DFT results

Formula  Symmetry  Functional  Shear modulus (Hill average) [GPa]  Young's modulus (Hill average) [GPa]  Poisson's ratio (Hill average)  Longitudinal speed of sound in a polycrystal [km/s]  Transverse speed of sound in a polycrystal [km/s]  Elastic Debye temperature [K]
AlLaO₈Ta₂  Imm2, No. 44  MACE-MPA-0 (machine-learned potential)  47.99  129.8  0.352  5.577  2.665  375.4